Simulation summary

Calculations on LiBO2 [R3] with r²SCANh yield a formation energy per atom of -2.5 eV atom⁻¹. Experiment gives LiBO2 (P21/c) a formation enthalpy of -1032.2 kJ/mol (298.15 K).
With r²SCAN+rVV10, we obtain for KPdAlCl6 [No. 2] a formation energy per atom of -1.6 eV atom⁻¹.
Calculations on CsFeO2 [No. 71] with r²SCAN+U yield a formation energy per atom of -1.6 eV atom⁻¹.
With r2SCAN, we obtain for Hf5Ir3C [No. 193] a formation energy per atom of -0.9 eV atom⁻¹.
Calculations on B2SeS2 [No. 8] with r²SCAN+rVV10 yield a formation energy per atom of -0.4 eV atom⁻¹.
With r²SCAN+rVV10, we obtain for Pb2InBr5 [I4/mcm] a formation energy per atom of -1.0 eV atom⁻¹.
Calculations on (SO2)(SOF2) [No. 1] with r²SCAN+D4 yield a formation energy per atom of -1.4 eV atom⁻¹.
Calculations on MnRh2H [No. 62] with r2SCAN yield a formation energy per atom of -0.2 eV atom⁻¹.